We ran HSE06-D3(BJ) on the band of the Si-N stretch of NH2 bonded to Si (mixed with the motion of the slab's own bonds; 4 modes per cell) at the reacting site after the step N-H* + HfCl4 → N-HfCl3* + HCl on NH2-terminated α-cristobalite SiO2(101) (4.9 NH2/nm²) (computational cell 1.6 nm² in area) (remark: one of several forms of this termination; the product may have lower forms) and found that its d_avg of the bonds involved in the stretching mode is 1.704 Å.